r²SCAN predicts that a single H substituting for one O in amorphous In–Sc oxide of composition In:Sc = 5:1 (q = +1, d(H–In) = 1.88 Å, d(H–Sc) = 2.28 Å, d_min(H···O) = 2.69 Å) (remark: a learned potential made the glass; this method's wavenumbers just missed their lab check) has a highest harmonic wavenumber of H of 1334 cm-1 and a Bader charge of H of -0.53 e.

RPBE//rev-vdW-DF2 predicts that the reaction Ni(EtCp)* + H* → Ni* + EtCpH* on Al-terminated NiAl(100) (EtCpH: 1-ethylcyclopentadiene) (remark: this method puts whole depositions too far uphill) has a reaction energy (each species adsorbed separately) of 0.42 eV.

r²SCAN predicts that silicon dangling bond with two N neighbors and one O neighbor, near the interface between Si(001) and Si4O5N2 (1.9 Å into the amorphous Si4O5N2 from interface 1, total charge 0, reaction: Si-H + H2S → Si-SH + H2) (remark: one path at one site in one model; an end point may not be fully relaxed; not checked against measurements) has a forward barrier of 2.21 eV.

r²SCAN predicts that an O-vacancy–F complex near the SiO2/Si0.75Ge0.25(110) interface (Si0.75Ge0.25 strained to Si) (within non-crystalline SiO2, 0.3 Å from interface no. 1) (remark: one site in one model; shallow levels aren't counted) has a stable charge with the Fermi level at the VBM of Si0.75Ge0.25 of 1 e and a stable charge with the Fermi level at the CBM of Si0.75Ge0.25 of -1 e.

HSE06 on r2SCAN geometries predicts that a Ga atom (bonded to 4 O; 3.48 Å from the defect) at interstitial H (charge -1; as a hydroxyl; nearest metals Ga at 2.4 Å, Ga at 2.4 Å, Ga at 2.7 Å, Zn at 2.8 Å and Ga at 3.1 Å) in amorphous ternary oxide containing gallium and zinc in a mole ratio of 2 to 1 (remark: such values missed their lab check; a learned potential made the glass; metals trap two of the electrons; includes a lasting rearrangement of the glass) has a quadrupole coupling C_Q of ⁷¹Ga of 12.4 MHz.

HISS gives a regular near-interface Si-O bond for (100)-oriented orthorhombic HfO2 on amorphous SiO2 (0.6 Å into the amorphous SiO2 from interface 1, total charge 0, reaction: among the atoms of Si-O + H2O, a step that breaks Hf-O, Hf-O and O-H and forms Hf-O and O-H) (remark: one path at one site in one model; not checked against measurements) a reaction energy (final less initial state) of 1.57 eV.

DD-r2SCAN gives a substitutional Rh impurity (RhGe) in diamond-cubic germanium (energetically preferred configuration in each charge state) (remark: the spin is unsure) a lowest principal value of the elastic dipole (positive if it expands the crystal) (charge -1, Fermi level at the valence band top) of -8.1 eV, a middle principal value of the elastic dipole (positive if it expands the crystal) (charge -1, Fermi level at the valence band top) of -6.3 eV and a highest principal value of the elastic dipole (positive if it expands the crystal) (charge -1, Fermi level at the valence band top) of 8.5 eV.

r2SCAN+rVV10 gives the band of the Si-O stretch of OH bonded to Si (one mode per cell) at the reacting site after the step O-H* + GaMe3 → O-GaMe2* + CH4 on α-cristobalite SiO2(101) with a single-silanol density of 4.9 nm⁻² (1.6 nm² per periodic cell) (remark: not checked against measurements; the product may have lower forms) an infrared intensity (per cell, field normal to the surface) of 74 km/mol.